{"compound": "La3Mn3Sb4", "space_group": "Fdd2, #43", "method": "DFT (PBE)", "largest spin moment on one atom [μB]": 3.340}
{"compound": "NaLa2FeO6", "space_group": "R-3, #148", "method": "DFT-LDA", "largest spin moment on one atom [μB]": 2.255}